First-principles data

Crystal	Symmetry	System	observed	Functional	Remark	Result
Cu1 La3 Se7 Si1	P6_3	-	-	r²SCAN	-	heat of formation -1.70 eV atom⁻¹
Cd2 Cs2 S1 Se2	C2/m	+2% equibiaxial strain in (100)	-	RS-DDH	-	calculated E_gap 2.85 eV
LiHfIrSn	F-43m	-	-	MS2	-	V/N 16.3 Å³ per atom
L12 Cu3Ag	-	-	-	r²SCAN	-	V/N 12.9 Å³ per atom
Nb1 Pd1 Pt1	I4mm	-	-	r²SCAN	-	V/N 16.1 Å³ per atom
TaGa2Al3	P-4m2	-	-	HSE06	-	heat of formation -0.14 eV atom⁻¹
21R-SiC	-	uniaxial strain ε = +2.4% along [1-100]	unstrained SiC (21R, R3m): a = 3.08, c = 52.89 Å; unstrained SiC (6H + 15R): density 3.22 g/cm³ (ceramic, hot-pressed, Archimedes water immersion)	r²SCAN	-	cell parameter a 3.131 Å; unit-cell edge length c 52.77 Å; ρ 3.166 g/cm^3; average nearest-neighbor distance 1.891 Å; minimum first-shell distance around Si 1.889 Å; maximum first-shell Si–neighbour separation r_max 1.914 Å
K1 Li1 Se1	P-6m2	-	-	SevenNet-0 (machine-learned potential)	-	elastic constant C44 10.04 GPa; polycrystalline Poisson's ratio ν (Hill average) 0.235; aggregate compressional wave velocity VP 3.934 km/s; polycrystalline transverse sound velocity 2.316 km/s; Debye temperature derived from elastic moduli 256.5 K
C1 Si3	C2/m	-	-	PBEsol	-	cell parameter a 12.74 Å; unit-cell edge length b 3.334 Å; unit-cell edge length c 6.086 Å; ρ 2.739 g/cm^3; average nearest-neighbor distance 1.961 Å; β (conventional cell) 115.4 deg
Ag1 Au1 Cs2 Te2	Amm2	-	-	MACE-MPA-0 (machine-learned potential)	-	V/N 38.6 Å³ per atom
Mo2 N4 Ta1 W1	P-3m1	at a pressure of 3 GPa	-	PBEsol	-	phonon-limited in-plane resistivity ρab at 300 K 10.46 uOhm cm; c-axis electron-phonon resistivity at 300 K 46.50 uOhm cm; EPC constant λ 0.610; 300 K electron mean free path 6.288 nm
Al1 Ga1 N3 Sc1	Imm2	-	-	GW (G₀W₀@r2SCAN)	-	calculated Eg (direct) 3.559 eV
K2 S4 Sn1 Sr1	I-42m	-	-	r²SCAN	without LO-TO splitting	maximum zone-center phonon frequency (no LO-TO splitting) 331 cm^-1
Cs2AcLaTeS3	Pm	on the lattice of Cs2AcLaSeS3	-	PBEsol	-	static dielectric constant 12.8
Cs2KRbAu4Se4	Imm2	+2% uniaxial strain along [100]	-	PBEsol	without LO-TO splitting	maximum zone-center phonon frequency (no LO-TO splitting) 236 cm^-1
C1 La1 Ni2 P1	Cmcm	constrained to the LaNi2PN lattice	-	HSE06	-	mean density of states in a window of roughly ±0.2 eV centred on EF 0.461 states/eV per atom